DFT results

Cu₂MnSiTe₄ (I4̄2m), evaluated at temperature T = 600 K | r2SCAN+rVV10 | median free path (heat carriers): 62 nm | median speed (heat carriers): 1.9 km/s | median lifetime (heat carriers): 27 ps
RbAgHfTe₃ (P2₁/m) | r2SCAN and r2SCAN+rVV10 | electronic permittivity: 8.47 | ionic permittivity: 7.91 | refractive index: 2.91 | birefringence: 0.994 | reflectance below the gap: 0.239 | electronic polarisability: 32.5 Å³ per formula unit
ordered In₀.₁₂₅Ga₀.₈₇₅As (F4̄3m), electrons | HSE06 with spin–orbit coupling | Seebeck coefficient at 600 K (doping 1e+18 per cm³): -237 μV/K | Seebeck coefficient at 600 K (doping 1e+19 per cm³): -91 μV/K
alpha-gadolinium sesquisulfide, evaluated at temperature T = 300 K | DFT-r2SCAN | lattice thermal conductivity (a): 2.1 W/(m K) | lattice thermal conductivity (b): 3.8 W/(m K) | lattice thermal conductivity (c): 1.7 W/(m K)
Ca₂MgN₂ (P2₁/c), evaluated at temperature T = 600 K | DFT-r2SCAN | frequency below which heat is carried (50%): 70 cm-1 | frequency below which heat is carried (90%): 196 cm-1
Bi₂O₂(SO₃) (P1) | r2SCAN with spin–orbit coupling | undoped carriers of each sign (900 K): 8.3e+14 per cm³
α-tin monosulfide (Pnma), evaluated at temperature T = 600 K | r2SCAN+rVV10 | frequency below which heat is carried (50%): 45 cm-1 | frequency below which heat is carried (90%): 108 cm-1
ordered Ga₀.₅Al₁.₅O₃ (P1̄), evaluated at temperature T = 300 K | DFT-r2SCAN | lattice thermal conductivity (a): 22 W/(m K) | lattice thermal conductivity (b): 25 W/(m K) | lattice thermal conductivity (c): 19 W/(m K)
Sr₄CoNbO₈ (Cmmm), evaluated at temperature T = 600 K | r2SCAN+U | lattice thermal conductivity within one 100 nm grain (a): 2.9 W/(m K) | lattice thermal conductivity within one 100 nm grain (b): 2.3 W/(m K) | lattice thermal conductivity within one 100 nm grain (c): 2.9 W/(m K)
Sr2Sc2O5 (P4/mmm) | DFT-r2SCAN (remark: has imaginary modes) | electronic permittivity: 3.93 | refractive index: 1.98 | birefringence: 0.046 | reflectance below the gap: 0.108 | electronic polarisability: 15.3 Å³ per formula unit | highest polar longitudinal frequency: 843 cm-1
LaMgFeSnO₆ (Pc) | r2SCAN+U and HSE06 | strongest infrared line: 228 cm-1 | strongest infrared line's intensity: 710 km/mol | total infrared intensity: 9185 km/mol | highest polar longitudinal frequency: 733 cm-1
copper cobalt tin sulfide (I4̄2m) | r2SCAN and PBEsol+U | largest longitudinal e: 0.03 C/m² | largest longitudinal d: 0.4 pC/N | largest shear d: 1.1 pC/N | size of hydrostatic d: 0.0 pC/N | largest longitudinal g: 2.9 mV m/N | largest thickness coupling k2: 0.0 %
Li2SnF6 (P42/mnm) | DFT-r2SCAN | vibrational free energy (50 K): 56 meV/atom | vibrational free energy (100 K): 54 meV/atom | vibrational free energy (200 K): 44 meV/atom | vibrational free energy (298 K): 25 meV/atom | vibrational free energy (600 K): -70 meV/atom | vibrational free energy (1000 K): -254 meV/atom
Fr₂S₂ (Immm) | r2SCAN+rVV10 | highest phonon frequency: 482 cm-1 | mean phonon frequency: 112 cm-1 | Debye temperature of the mean phonon frequency: 214 K | widest phonon gap: 320 cm-1 | zero point energy: 20.8 meV/atom | isochoric specific heat at 298 K: 0.187 J/(g K)
SeS2 (P1) | r2SCAN+rVV10 and r2SCAN (remark: signs depend on the cell's orientation) | piezoelectric strain coefficient (d11): -1.4 pC/N | piezoelectric strain coefficient (d12): 5.0 pC/N | piezoelectric strain coefficient (d13): -0.6 pC/N | piezoelectric strain coefficient (d14): -3.3 pC/N | piezoelectric strain coefficient (d15): -0.4 pC/N | piezoelectric strain coefficient (d16): 4.4 pC/N
thiospinel Ni2CoS4 (Fd-3m) | DFT-r2SCAN (remark: without LO-TO splitting) | highest zone-center phonon: 378 cm⁻¹